DFT results

compound	system	theory	remark	result
clean Ru(0001)	reaction RuCpEt(CO)2 → Ru(C5H5)Et(CO)* + CO* (RuCpEt(CO)2 = dicarbonyl(cyclopentadienyl)(ethyl)ruthenium) at a full inhibitor layer of bis(dimethylamino)dimethylsilane (bound by SiMe2(NMe2)2 → SiC6H17N2* + ½ H2; 1.9 per nm²), less one molecule per cell,, slab cell with a surface area of 1.57 nm²	r2SCAN+rVV10	not checked against measurements	reaction energy (from the separated reactants to the adsorbed products) -3.22 eV
the reaction C2H4* → 2 CH2* on Mo(111)	-	optB88-vdW//rev-vdW-DF2	not checked against measurements	reaction energy (each species adsorbed separately) 0.19 eV